Simulation summary

We ran scalar-relativistic Hartree-Fock on an isolated Mn⁰–I⁰ atom pair (energy: CM frame, scattering: classical, potential: repulsive part, state: lowest found) (remark: not checked against measurements) and found that its momentum-transport cross section for collisions at 100 eV is 4.81 Å², its momentum-transport cross section for collisions at 300 eV is 2.93 Å², its momentum-transport cross section for collisions at 1000 eV is 1.52 Å² and its momentum-transport cross section for collisions at 3000 eV is 0.790 Å².
We ran scalar-relativistic ωB97M-V on an isolated Mg⁰–Cr⁰ atom pair (energy: CM frame, scattering: classical, potential: repulsive part, state: lowest found) (remark: not checked against measurements) and found that its momentum-transport cross section for collisions at 100 eV is 3.02 Å², its momentum-transport cross section for collisions at 300 eV is 1.64 Å², its momentum-transport cross section for collisions at 1000 eV is 0.736 Å² and its momentum-transport cross section for collisions at 3000 eV is 0.334 Å².